Formula  Symmetry  Case  Functional  Hole mass (harmonic mean over directions) [m_e]
SiN2  Pa-3  -2.4% biaxial strain in the (001) plane  optB86b-vdW  0.732